Formula & System & Functional & Remark & Initial-state O 1s core-level binding energy shift relative to the O average in the defect-free film [eV] & Initial-state O 1s core-level binding energy shift relative to the same atom in the defect-free structure [eV] \\
\hline
amorphous In-Ga oxide (In:Ga = 3:1) & O atom (bonded to 3 In and 1 Ga; 2.73 Å from the defect) at two interstitial H from a split H2 (charge 0; as one H on metal and a hydroxyl; the metals nearest to either H are In at 1.9 Å, In at 2.4 Å, Ga at 2.4 Å, In at 2.5 Å and In at 2.9 Å) & DFT-r2SCAN & not checked against measurements; a learned potential made the glass; with the core hole its sign may differ & 0.33 & 0.33 \\
amorphous InZnO_x (In/Zn = 5/1) & O atom (bonded to 3 In and 1 Zn; 2.85 Å from the defect) at an O vacancy holding one H (charge +1; as H on metal; the missing O was bonded to 2 In and 1 Zn; nearest metals Zn at 1.9 Å, In at 2.2 Å, In at 2.5 Å, Zn at 3.2 Å and In at 3.2 Å) & DFT-r2SCAN & not checked against measurements; a learned potential made the glass; without the cell's charged background, about 0.2 eV higher per unit of positive charge; with the core hole its sign may differ & 0.39 & 0.05 \\
amorphous GaZnO_x (Ga/Zn = 2/1) & O atom (bonded to 3 Ga; 3.43 Å from the defect) at an O vacancy with one H 2.5 Å away (charge -1; as H on metal; the missing O was bonded to 2 Ga and 2 Zn; the metals nearest to the vacant site are Zn at 1.6 Å, Ga at 2.1 Å, Ga at 2.2 Å, Zn at 2.4 Å and Ga at 3.6 Å) & DFT-r2SCAN & not checked against measurements; a learned potential made the glass; metals trap two of the electrons; without the cell's charged background, about 0.2 eV higher per unit of positive charge; with the core hole its sign may differ & 0.29 & -0.12 \\
amorphous InZnO_x (In/Zn = 1/3) & O atom (bonded to 1 In and 2 Zn; to 2 In and 2 Zn without the defect; 2.80 Å from the defect) at an O vacancy holding one H (charge -1; as H on metal; the missing O was bonded to 3 In and 1 Zn; nearest metals Zn at 1.8 Å, In at 1.9 Å, Zn at 2.0 Å, In at 2.8 Å and In at 3.7 Å) & DFT-r2SCAN & not checked against measurements; a learned potential made the glass; it may ionize in a larger cell; metals trap two of the electrons, and in HSE06 such forms are almost never as stable as charge +1; includes a lasting rearrangement of the glass; without the cell's charged background, about 0.2 eV higher per unit of positive charge; with the core hole its sign may differ & -0.19 & -0.36 \\
amorphous GaZnO_x (Ga/Zn = 1/2) & O atom (bonded to 1 Ga and 3 Zn; 2.69 Å from the defect) at interstitial H (charge -1; as H on metal; nearest metals Zn at 1.6 Å, Zn at 2.0 Å, Zn at 2.4 Å, Ga at 2.5 Å and Ga at 2.9 Å) & DFT-r2SCAN & not checked against measurements; a learned potential made the glass; usually not the lowest form at this charge; includes a lasting rearrangement of the glass; without the cell's charged background, about 0.2 eV higher per unit of positive charge; with the core hole its sign may differ & -0.58 & -0.07 \\
amorphous GaZnO_x (Ga/Zn = 1/1) & O atom (bonded to 2 Ga and 1 Zn; 3.03 Å from the defect) at an O vacancy with one H 2.5 Å away (charge -1; as H on metal; the missing O was bonded to 1 Ga and 2 Zn; the metals nearest to the vacant site are Ga at 1.6 Å, Zn at 1.7 Å, Zn at 2.2 Å, Ga at 2.9 Å and Ga at 3.3 Å) & DFT-r2SCAN & not checked against measurements; a learned potential made the glass; metals trap two of the electrons; without the cell's charged background, about 0.2 eV higher per unit of positive charge; with the core hole its sign may differ & -0.07 & -0.46 \\
non-crystalline In–Ga–Zn oxide with [In]:[Ga]:[Zn] = 10:1:1 & O atom (bonded to 3 In and 1 Zn; 3.08 Å from the defect) at an O vacancy (charge 0; the missing O was bonded to 3 In; nearest metals In at 2.1 Å, In at 2.2 Å, In at 2.8 Å, In at 3.6 Å and In at 3.6 Å) & DFT-r2SCAN & not checked against measurements; a learned potential made the glass; it may ionize in a larger cell; includes a lasting rearrangement of the glass; with the core hole its sign may differ & 0.36 & 0.16 \\
amorphous InZnO_x (In/Zn = 1/5) & O atom (bonded to 1 In and 3 Zn; 3.46 Å from the defect) at interstitial H (charge +1; as a hydroxyl; nearest metals Zn at 2.3 Å, Zn at 2.4 Å, Zn at 2.8 Å, Zn at 2.8 Å and Zn at 2.8 Å) & DFT-r2SCAN & not checked against measurements; a learned potential made the glass; without the cell's charged background, about 0.2 eV higher per unit of positive charge; with the core hole its sign may differ & 0.56 & 0.24 \\
amorphous Ga-Zn oxide (Ga:Zn = 5:1) & O atom (bonded to 3 Ga; 2.69 Å from the defect) at an O vacancy holding one H (charge -1; as H on metal; the missing O was bonded to 3 Ga; nearest metals Ga at 1.6 Å, Ga at 2.1 Å, Ga at 2.2 Å, Zn at 3.2 Å and Ga at 3.6 Å) & DFT-r2SCAN & not checked against measurements; a learned potential made the glass; metals trap two of the electrons; without the cell's charged background, about 0.2 eV higher per unit of positive charge; with the core hole its sign may differ & 0.40 & -0.11 \\
amorphous InZnO_x (In/Zn = 1/2) & O atom (bonded to 1 In and 3 Zn; 2.67 Å from the defect) at an O vacancy (charge +2; the missing O was bonded to 2 In and 1 Zn; nearest metals In at 2.1 Å, Zn at 2.2 Å, In at 2.3 Å, Zn at 2.6 Å and Zn at 3.2 Å) & DFT-r2SCAN & not checked against measurements; a learned potential made the glass; without the cell's charged background, about 0.2 eV higher per unit of positive charge; with the core hole its sign may differ & -0.04 & 0.39 \\
amorphous InGaO_x (In/Ga = 1/2) & O atom (bonded to 1 In and 2 Ga; 3.47 Å from the defect) at an O vacancy (charge +2; the missing O was bonded to 2 In and 1 Ga; nearest metals In at 2.1 Å, Ga at 2.2 Å, In at 2.5 Å, In at 2.9 Å and In at 3.1 Å) & DFT-r2SCAN & not checked against measurements; a learned potential made the glass; includes a lasting rearrangement of the glass; without the cell's charged background, about 0.2 eV higher per unit of positive charge; with the core hole its sign may differ & 0.75 & 0.05 \\
non-crystalline In–Ga–Zn oxide with [In]:[Ga]:[Zn] = 1:4:1 & O atom (bonded to 1 In, 1 Ga and 1 Zn; 3.33 Å from the defect) at an O vacancy holding one H (charge -1; as H on metal; the missing O was bonded to 1 In, 1 Ga and 1 Zn; nearest metals Zn at 2.2 Å, Ga at 2.2 Å, In at 2.5 Å, Ga at 2.8 Å and Zn at 3.1 Å) & DFT-r2SCAN & not checked against measurements; a learned potential made the glass; it may ionize in a larger cell; metals trap two of the electrons, and in HSE06 such forms are almost never as stable as charge +1; without the cell's charged background, about 0.2 eV higher per unit of positive charge; with the core hole its sign may differ & -0.52 & -0.25 \\
amorphous In-Zn oxide (In:Zn = 2:1) & O atom (bonded to 3 In and 1 Zn; 3.54 Å from the defect) at interstitial H (charge -1; as a hydroxyl; nearest metals Zn at 2.4 Å, Zn at 2.5 Å, In at 2.7 Å, In at 2.8 Å and In at 3.0 Å) & DFT-r2SCAN & not checked against measurements; a learned potential made the glass; metals trap two of the electrons, and in HSE06 such forms are almost never as stable as charge +1; includes a lasting rearrangement of the glass; without the cell's charged background, about 0.2 eV higher per unit of positive charge; with the core hole its sign may differ & 0.41 & -0.06 \\
non-crystalline Ga2O3 & O atom (bonded to 3 Ga; 2.84 Å from the defect) at an O vacancy holding one H (charge +1; as H on metal; the missing O was bonded to 3 Ga; nearest metals Ga at 1.8 Å, Ga at 2.2 Å, Ga at 2.3 Å, Ga at 3.1 Å and Ga at 3.6 Å) & DFT-r2SCAN & not checked against measurements; a learned potential made the glass; without the cell's charged background, about 0.2 eV higher per unit of positive charge; with the core hole its sign may differ & 0.83 & 0.18 \\
amorphous In-Ga-Zn oxide (In:Ga:Zn = 2:1:3) & O atom (bonded to 2 In, 1 Ga and 1 Zn; 2.83 Å from the defect) at an O vacancy holding one H (charge +1; as H on metal; the missing O was bonded to 3 In; nearest metals In at 2.1 Å, In at 2.2 Å, In at 2.6 Å, Ga at 2.7 Å and Ga at 3.2 Å) & DFT-r2SCAN & not checked against measurements; a learned potential made the glass; without the cell's charged background, about 0.2 eV higher per unit of positive charge; with the core hole its sign may differ & 0.05 & 0.29 \\
amorphous InGaO_x (In/Ga = 2/1) & O atom (bonded to 3 In and 2 Ga; 3.26 Å from the defect) at an O vacancy holding one H (charge -1; as H on metal; the missing O was bonded to 2 In and 2 Ga; nearest metals In at 1.9 Å, Ga at 1.9 Å, Ga at 2.1 Å, In at 2.6 Å and Ga at 3.5 Å) & DFT-r2SCAN & not checked against measurements; a learned potential made the glass; metals trap two of the electrons, and in HSE06 such forms are almost never as stable as charge +1; without the cell's charged background, about 0.2 eV higher per unit of positive charge; with the core hole its sign may differ & 0.02 & -0.10 \\
non-crystalline In–Ga–Zn oxide with [In]:[Ga]:[Zn] = 1:3:2 & O atom (bonded to 1 In, 2 Ga and 1 Zn; 2.81 Å from the defect) at an O vacancy holding one H (charge -1; as H on metal; the missing O was bonded to 2 Ga and 1 Zn; nearest metals Ga at 1.6 Å, Zn at 1.7 Å, Ga at 1.9 Å, Ga at 2.9 Å and Zn at 3.4 Å) & DFT-r2SCAN & not checked against measurements; a learned potential made the glass; it may ionize in a larger cell; metals trap two of the electrons, and in HSE06 such forms are almost never as stable as charge +1; without the cell's charged background, about 0.2 eV higher per unit of positive charge; with the core hole its sign may differ & 0.32 & -0.41 \\
non-crystalline In–Ga–Zn oxide with [In]:[Ga]:[Zn] = 3:1:1 & O atom (bonded to 2 In and 1 Ga; 3.23 Å from the defect) at interstitial H (charge -1; as H on metal; nearest metals In at 1.9 Å, In at 2.2 Å, Ga at 2.8 Å, Zn at 2.9 Å and In at 2.9 Å) & DFT-r2SCAN & not checked against measurements; a learned potential made the glass; usually not the lowest form at this charge; without the cell's charged background, about 0.2 eV higher per unit of positive charge; with the core hole its sign may differ & -0.30 & -0.01 \\
non-crystalline In–Ga–Zn oxide with [In]:[Ga]:[Zn] = 3:1:2 & O atom (bonded to 2 In and 1 Ga; 2.70 Å from the defect) at an O vacancy holding two H (charge +2; as one H on metal and a hydroxyl; the missing O was bonded to 1 In and 2 Zn; nearest metals Zn at 1.9 Å, Zn at 2.0 Å, In at 2.1 Å, In at 3.3 Å and Ga at 3.4 Å) & DFT-r2SCAN & not checked against measurements; a learned potential made the glass; without the cell's charged background, about 0.2 eV higher per unit of positive charge; with the core hole its sign may differ & -0.39 & 0.09 \\
amorphous In-Ga oxide (In:Ga = 1:5) & O atom (neighbours Ga at 1.88 Å (which has 4 O), Ga at 1.92 Å (4 O), In at 2.25 Å (5 O); H at 2.25 Å; 2.25 Å from the defect) at interstitial H (charge -1; as H on metal; nearest metals Ga at 1.7 Å, In at 1.8 Å, Ga at 2.3 Å, In at 2.8 Å and Ga at 3.6 Å) & DFT-r2SCAN & not checked against measurements; a learned potential made the glass; usually not the lowest form at this charge; without the cell's charged background, about 0.2 eV higher per unit of positive charge; with the core hole its sign may differ & -0.18 & -0.45 \\
non-crystalline In–Ga–Zn oxide with [In]:[Ga]:[Zn] = 2:3:1 & O atom (bonded to 1 In and 2 Ga; 3.91 Å from the defect) at interstitial H (charge +1; as a hydroxyl; nearest metals Zn at 2.3 Å, Ga at 2.6 Å, In at 2.6 Å, In at 2.7 Å and Ga at 2.9 Å) & DFT-r2SCAN & not checked against measurements; a learned potential made the glass; without the cell's charged background, about 0.2 eV higher per unit of positive charge; with the core hole its sign may differ & 0.45 & 0.06 \\
amorphous In-Ga-Zn oxide (In:Ga:Zn = 1:1:4) & O atom (bonded to 2 Ga and 2 Zn; to 2 Ga and 1 Zn without the defect; 3.47 Å from the defect) at an O vacancy (charge +2; the missing O was bonded to 4 Zn; nearest metals Zn at 1.9 Å, Zn at 2.0 Å, Zn at 2.2 Å, Zn at 2.5 Å and Zn at 3.4 Å) & DFT-r2SCAN & not checked against measurements; a learned potential made the glass; includes a lasting rearrangement of the glass; without the cell's charged background, about 0.2 eV higher per unit of positive charge; with the core hole its sign may differ & 0.50 & 0.12 \\
amorphous InGaZnO4 quenched at 3 K/ps & O atom (bonded to 1 In, 1 Ga and 1 Zn; 2.39 Å from the defect) at an O vacancy with one H 3.4 Å away (charge -1; as H on metal; the missing O was bonded to 2 Ga and 2 Zn; the metals nearest to the vacant site are Zn at 1.3 Å, Zn at 1.6 Å, Ga at 2.3 Å, In at 2.8 Å and Ga at 3.2 Å) & DFT-r2SCAN & not checked against measurements; a learned potential made the glass; it may ionize in a larger cell; metals trap two of the electrons, and in HSE06 such forms are almost never as stable as charge +1; without the cell's charged background, about 0.2 eV higher per unit of positive charge; with the core hole its sign may differ & 0.29 & 0.30 \\
non-crystalline In2O3 & O atom (bonded to 3 In; 2.36 Å from the defect) at interstitial H (charge +1; as a hydroxyl; nearest metals In at 2.5 Å, In at 2.6 Å, In at 2.6 Å, In at 3.0 Å and In at 3.4 Å) & DFT-r2SCAN & not checked against measurements; a learned potential made the glass; without the cell's charged background, about 0.2 eV higher per unit of positive charge; with the core hole its sign may differ & 0.02 & 0.14 \\
non-crystalline In–Ga–Zn oxide with [In]:[Ga]:[Zn] = 3:2:1 & O atom (bonded to 3 In and 1 Zn; 2.62 Å from the defect) at interstitial H (charge +1; as a hydroxyl; nearest metals Ga at 2.2 Å, Ga at 2.4 Å, Zn at 2.5 Å, In at 3.0 Å and In at 3.0 Å) & DFT-r2SCAN & not checked against measurements; a learned potential made the glass; without the cell's charged background, about 0.2 eV higher per unit of positive charge; with the core hole its sign may differ & 0.23 & -0.10 \\
non-crystalline In–Ga–Zn oxide with [In]:[Ga]:[Zn] = 4:1:1 & O atom (bonded to 2 In and 1 Zn; 3.27 Å from the defect) at an O vacancy (charge +2; the missing O was bonded to 3 In; nearest metals In at 2.3 Å, In at 2.5 Å, In at 2.8 Å, In at 3.0 Å and In at 3.1 Å) & DFT-r2SCAN & not checked against measurements; a learned potential made the glass; without the cell's charged background, about 0.2 eV higher per unit of positive charge; with the core hole its sign may differ & -0.11 & 0.11 \\
non-crystalline In–Ga–Zn oxide with [In]:[Ga]:[Zn] = 5:1:6 & O atom (bonded to 1 In, 1 Ga and 2 Zn; to 1 In and 3 Zn without the defect; 3.45 Å from the defect) at an O vacancy holding two H (charge 0; as two H on metals; the missing O was bonded to 4 Zn; nearest metals Zn at 1.9 Å, Zn at 1.9 Å, Zn at 1.9 Å, Zn at 2.2 Å and Ga at 3.5 Å) & DFT-r2SCAN & not checked against measurements; a learned potential made the glass; with the core hole its sign may differ & -0.32 & 0.30 \\
amorphous Ga-Zn oxide (Ga:Zn = 1:5) & O atom (bonded to 4 Zn; 3.10 Å from the defect) at interstitial H (charge +1; as a hydroxyl; nearest metals Zn at 2.4 Å, Ga at 2.5 Å, Zn at 2.6 Å, Ga at 2.6 Å and Zn at 2.8 Å) & DFT-r2SCAN & not checked against measurements; a learned potential made the glass; without the cell's charged background, about 0.2 eV higher per unit of positive charge; with the core hole its sign may differ & 0.35 & 0.12 \\
amorphous In-Ga-Zn oxide (In:Ga:Zn = 1:1:2) & O atom (bonded to 1 In, 2 Ga and 1 Zn; 3.92 Å from the defect) at an O vacancy with one H 4.3 Å away (charge -1; as H on metal; the missing O was bonded to 2 In and 2 Zn; the metals nearest to the vacant site are In at 1.7 Å, Zn at 1.9 Å, Zn at 2.0 Å, Zn at 2.6 Å and Zn at 3.3 Å) & DFT-r2SCAN & not checked against measurements; a learned potential made the glass; it may ionize in a larger cell; metals trap two of the electrons, and in HSE06 such forms are almost never as stable as charge +1; includes a lasting rearrangement of the glass; without the cell's charged background, about 0.2 eV higher per unit of positive charge; with the core hole its sign may differ & 0.59 & 0.06 \\